DFT results

crystal; space group; system; functional; remark; result
TiMoS4; P-6m2; biaxially strained by +3% in the (0001) plane; r²SCAN+rVV10; doubtful; near-Fermi-level density of states (DOS, window half-width ≈ 0.2 eV) 0.201 states/eV per atom
La2RuScO6; P4/mmm; -; vdW-DF-C09; -; near-Fermi-level density of states (DOS, window half-width ≈ 0.2 eV) 0.386 states/eV per atom
Hf2TiSe6; -; isolated sheet, +2% uniaxial strain along the shortest lattice vector, other dimensions fixed; PBEsol; -; "near-Fermi-level density of states (DOS, window half-width ≈ 0.2 eV) 0.184 states/eV per atom; ΔE vs. the undeformed cell 2.573 meV per atom; 2D uniaxial stress σ (positive in tension) 1.237 N/m"
CrTaTe4; P2/m; under uniaxial strain of -1% in the [010] direction; LDA; -; "near-Fermi-level density of states (DOS, window half-width ≈ 0.2 eV) 0.410 states/eV per atom; spin polarization ratio near the Fermi energy -3.80 %; largest local magnetic moment (spin contribution) 2.663 Bohr magnetons"
PdBr2; -; isolated sheet; LDA; -; near-Fermi-level density of states (DOS, window half-width ≈ 0.2 eV) 1.821 states/eV per atom
SnSi4C3Ge2; P3m1; -; LDA; -; near-Fermi-level density of states (DOS, window half-width ≈ 0.2 eV) 0.219 states/eV per atom
FeCoPdNi; Pmmm; under uniaxial strain of +3% in the [010] direction; BLYP; -; "near-Fermi-level density of states (DOS, window half-width ≈ 0.2 eV) 0.736 states/eV per atom; spin polarization ratio near the Fermi energy -63.43 %; largest local magnetic moment (spin contribution) 2.907 Bohr magnetons"
TaGe; P6_3/mmc; -; PBE; -; "near-Fermi-level density of states (DOS, window half-width ≈ 0.2 eV) 0.816 states/eV per atom; average Fermi velocity 4.004 10⁵ m/s"